Simulation summary

compound & case & method & remark & 298 K reaction enthalpy [eV] \\
\hline
reaction Pt(CH3)2(CO)2(g) + chd(g) → Pt(s) + C6H6(g) + 2 CO(g) + 2 CH4(g) & chd: 1,3-cyclohexadiene & ωB97M(2) with measured sublimation enthalpies & the same calculation in ωB97M-V missed its lab check & -1.57 \\
reaction W((CH3)3CN)2(N(CH3)2)2(g) + 2 NH3(g) → W(s) + 3 HN(CH3)2(g) + 3 CH3NCH2(g) & - & ωB97M(2) with measured sublimation enthalpies & the same calculation in ωB97M-V missed its lab check & 5.28 \\
reaction RhCp(CO)2(g) + 11/8 O2(g) → Rh(s) + 3/4 CpH(g) + 5/4 CO2(g) + 2 CO(g) + 1/4 H2O(g) & - & CCSD(T) with measured sublimation enthalpies & - & -5.30 \\
reaction Ni(Me-amd)2(g) + 2/5 (CH3)3CNH2(g) → Ni(s) + 16/5 CH3NHCHCH2(g) + 3/5 N2(g) & Me-amd: N,N'-dimethylacetamidinate & ωB97M(2) with measured sublimation enthalpies & the same calculation in ωB97M-V missed its lab check & 1.55 \\
reaction Ni(iPr-amd)2(g) + Al(C2H5)3(g) → NiAl(s) + 2 CH3CH(CH3)NC(CH3)NC(CH3)CH3(g) + 3 C2H4(g) + 5/2 H2(g) & iPr-amd: N,N'-diisopropylacetamidinate & ωB97M(2) with measured sublimation enthalpies and rev-vdW-DF2's formation energy of the solid & the same calculation in ωB97M-V missed its lab check & 2.10 \\
reaction Co(iPr-amd)2(g) + 12 Zn(C2H5)2(g) → Co(s) + 12 Zn(g) + 30 C2H4(g) + 4 HCN(g) + 15 H2(g) & iPr-amd: N,N'-diisopropylacetamidinate & ωB97M-V with measured sublimation enthalpies & this method missed its lab check & 34.82 \\